A15 W3Si (space group No. 223), Ge incorporated on the Si sublattice, Ge doping level: 12.5% by r2SCAN → DOS near E_F (about ±0.4 eV) 0.415 states/eV per atom